Compound  Space group  System  Theory  Wavenumber below which modes carry 50% of the heat in a polycrystal with 100 nm grains [cm^-1]  Wavenumber below which modes carry 90% of the heat in a polycrystal with 100 nm grains [cm^-1]
NiCo5O12  #2  at 300 K  r2SCAN+U+rVV10  191  353
Mg3Al14O24  #8  at 600 K  r2SCAN meta-GGA  118  240
MgHgSe2  P-4m2  at 300 K  r2SCAN+rVV10  57  103
MgGe2O5  #2  at 300 K  r2SCAN meta-GGA  106  301
La8O8Te3Se  P4/mmm  at 600 K  r2SCAN meta-GGA  79  357
Ba3CaFe2O9  P63/mmc  at 300 K  r2SCAN+U  73  307
K5La4Si4O16F  #82  at 600 K  r2SCAN meta-GGA  53  221
BiMn(BO3)2  #2  at 600 K  r2SCAN+U  77  394
TbAsSe  #62  at 300 K  r2SCAN meta-GGA  86  151
type-II clathrate Si  -  at 600 K  r2SCAN meta-GGA  105  227
alpha-PtO2  P-3m1  at 600 K  r2SCAN+rVV10  146  241
FeTaTe3  P21/m  at 300 K  r2SCAN+rVV10  45  84
In3PS3  #31  at 600 K  r2SCAN+rVV10  46  105
CaPt3O6  #65  at 300 K  r2SCAN meta-GGA  109  228
NaCl-type GaN  -  at 300 K  r2SCAN meta-GGA  177  387
Cu2ZnSiTe2S2  #5  at 300 K  r2SCAN meta-GGA  45  83
Ba6ZrO8  #225  at 300 K  r2SCAN meta-GGA  56  307
ordered Mg0.75Cd0.25O  #65  at 300 K  r2SCAN meta-GGA  130  376
Ba3LaInSe6  #167  at 300 K  r2SCAN+rVV10  42  122
FePO4·H2O  #15  at 300 K  r2SCAN+U  92  261
NaYSiO4  #62  at 600 K  r2SCAN meta-GGA  85  278
In3SnO6  #148  at 600 K  r2SCAN meta-GGA  57  151
Be2SiO4  #148  at 300 K  r2SCAN meta-GGA  187  376
Nb2PS10  #18  at 300 K  r2SCAN+rVV10  37  113